Formula; Symmetry; System; Method; Remark; net spin magnetisation per cell [μ_B]; Maximum atom-resolved spin moment [μ_B]
stibnite antimony sulfide; -; Pd atom occupying a Sb lattice site (3-fold site), site fraction 1/16; rVV10; doubtful: the moment doesn't fit the electron count, so bands are partly filled on this k-mesh; 0.725; 0.086
Na3GaF6; R-3; Zn substituting for Ga, 1 in 4; BEEF-vdW; -; 1; 0.241
trirutile-type MgBi2O6; -; Zn atom occupying a Bi lattice site, site fraction 1/8; r²SCAN; -; 2.999; 0.426
beryllium selenide (BeSe); P4/nmm; neutral interstitial H, calculated in a cell of 64 atoms; TASK; -; 1; 0.348